With DFT-LDA, we obtain for a 2D sheet of 4Hb-TaS2 (1 layer) a density of states within about 0.2 eV of the Fermi level of 0.542 states/eV per atom.

With WC, we obtain for the TaNi2Al3(110) surface in P4/mmm (4.0 Å film) (remark: doubtful) a density of states within about 0.2 eV of the Fermi level of 0.541 states/eV per atom.

Calculations on the (11-20) surface of Hf2AlN MAX phase in P63/mmc (7.9 Å film) with HSEsol yield a density of states within about 0.2 eV of the Fermi level of 0.399 states/eV per atom.

With WC, we obtain for the LiPdH(110) surface in P4/mmm (21.4 Å film) a density of states within about 0.2 eV of the Fermi level of 0.143 states/eV per atom.

With r2SCAN meta-GGA, we obtain for the La3Si2C2(100) surface in I4/mmm (3.8 Å film) a density of states within about 0.2 eV of the Fermi level of 0.767 states/eV per atom.

Calculations on Rh3Sn4 in R-3m with SG4 yield a density of states within about 0.2 eV of the Fermi level of 0.446 states/eV per atom.

Calculations on the CuP4(010) surface in P21/c (7.3 Å film) with r²SCAN+D3(BJ)-ATM yield a density of states within about 0.2 eV of the Fermi level of 0.315 states/eV per atom.

Calculations on Sr2Pd4As3 in I-4m2 with HSE12s (remark: doubtful) yield a density of states within about 0.2 eV of the Fermi level of 0.322 states/eV per atom.